Simulation summary

Task: estimate the HSE06@PBE result for PbSrF4 (R-3m).
Answer: computed smallest direct gap 6.279 eV